Crystal; Symmetry; Case; Functional; Remark; Result
tetragonal TaMnPd6; P4/mmm, tetragonal; Hf replacing Ta (Hf_{Ta}), 1 in 4; BEEF-vdW; -; "average DOS within approximately ±0.4 eV of the Fermi level 0.483 states/eV per atom; DOS spin polarization near EF 17.49 %; total spin magnetic moment of the cell 17.8 Bohr magnetons; largest on-site spin moment 4.010 Bohr magnetons"
post-perovskite MgGeO3; Cmcm, orthorhombic; Ni replacing Ge (Ni_{Ge}), 1 in 6; DFT-PBEsol; -; calculated HOMO-LUMO gap 1.103 eV
orthorhombic LaFe2AsN; Cmcm, orthorhombic; -; DFT-r2SCAN; -; "average DOS within approximately ±0.4 eV of the Fermi level 0.667 states/eV per atom; Hill-averaged shear modulus GH 86.22 GPa; E_Hill 219.3 GPa; isotropic Poisson ratio (VRH) 0.272; longitudinal wave speed cL in a polycrystal 5.909 km s⁻¹; aggregate shear-wave velocity VS 3.307 km s⁻¹"
hexagonal Ca2Mg3Zn; P63/mmc, hexagonal; -; DFT-r2SCAN; -; "unit-cell parameter a 6.150 angstrom; unit cell dimension c 9.411 angstrom; density ρ 2.354 g cm⁻³; avg. NN distance rNN 3.093 angstrom; minimum nearest-neighbour distance 2.927 angstrom"
orthorhombic YCuS2; P212121, orthorhombic; P replacing S (P_{S}) (site 1 of 2), 1 in 16; DFT-r2SCAN; -; "unit-cell parameter a 4.206 angstrom; lattice parameter b 6.069 angstrom; unit cell dimension c 12.59 angstrom; average of the 5 shortest interatomic distances from the doping site 2.551 angstrom; ΔV_atom/V_atom 0.351 %"
tetragonal MnIrPt2; P4/mmm, tetragonal; neutral Mn-on-Ir antisite (Mn_{Ir}), 32-atom cell, from the pure elements; DFT-r2SCAN; doubtful: the run may have ended in a false, metastable or unconverged electronic or spin state; formation enthalpy -0.97 eV
tetragonal TiPd9Al2; P4/mmm, tetragonal; Li replacing Pd (Li_{Pd}) (site 3 of 4), 1 in 36; r2SCAN+SOC; doubtful: it includes the strain energy of another functional's geometry; substitution energy E_sub -0.48 eV
Ta6WMo5; Immm; (001) surface, 20.3 Å film; BEEF-vdW; -; vacuum work function 4.78 eV